Computed values

hexagonal GaN, As–Mn defect pair (As_N–Mn_Ga), charge 0, spin 2, about C3v symmetry, nucleus: Mn with 3 N at 1.99 to 2.00 Å and 1 As at 2.31 Å, part of the defect and with the most spin by r2SCAN on HSE06 geometries (remark: transition-metal guests' couplings missed their lab check; the orbital term is left out, and may be large) => A_iso(⁵⁵Mn) -55.2 MHz, dipolar part T of the ⁵⁵Mn hyperfine interaction (A∥ = a_iso + 2T) -25.1 MHz
Si2N2O (space group Cmc21), Mn on Si's site, charge +1, spin 1, about C1 symmetry, nucleus: Mn with 1 O at 1.68 Å and 3 N at 1.75 to 1.76 Å, part of the defect and with the most spin by PBEsol on HSE06 geometries (remark: transition-metal guests' couplings missed their lab check; the orbital term is left out, and may be large) => A_iso(⁵⁵Mn) -87.4 MHz, dipolar part T of the ⁵⁵Mn hyperfine interaction (A∥ = a_iso + 2T) -29.6 MHz
tetragonal SrTiO3, Ti-site Mn, charge 0, spin 3/2, about C1 symmetry, nucleus: Mn with 6 O at 1.86 to 1.96 Å, part of the defect and with the most spin by r2SCAN on HSE06 geometries (remark: transition-metal guests' couplings missed their lab check; some of the distortion may be the host's own; its structure isn't quite that of the measured centre; the orbital term is left out, and may be large) => A_iso(⁵⁵Mn) -109 MHz, dipolar part T of the ⁵⁵Mn hyperfine interaction (A∥ = a_iso + 2T) 0.76 MHz